Computed values

## intermetallic Cu4Hg2Zn [R-3]
r²SCAN results
magnetization M: 0.00 Bohr magnetons per atom

## cesium lutetium zinc fluoride (CsLuZnF6) [Pnma]
PBE0 results
magnetization M: 0.00 Bohr magnetons per atom

## Zr4ON3 [Pm-3m]
r²SCAN results
magnetization M: 0.00 Bohr magnetons per atom

## MgZn4S5 [P3m1]
r²SCAN results
magnetization M: 0.00 Bohr magnetons per atom